DFT results

| Compound | Functional | Remark | Result |
|---|---|---|---|
| the reaction N2* → 2 N* on Si-terminated C54-TiSi2(111) | harmonic transition-state theory on rev-vdW-DF2 | this method missed its lab check on barriers | 200 °C forward rate constant, log10(k/s⁻¹) 4.1; 300 °C forward rate constant, log10(k/s⁻¹) 5.4; 400 °C forward rate constant, log10(k/s⁻¹) 6.3; log10 of the reverse rate coefficient in s⁻¹ per surface site at 300 °C, for unit coverages of the reacting species -12.2; reactive sticking coefficient at 300 °C (log10) -7.4 |
| ion-pair production in the gas phase (e + PHF2 → PF2⁺ + H⁻ + e) | ωB97M-V//ωB97X-D3(BJ) | not checked against measurements | 0 K thermochemical threshold energy 11.12 eV |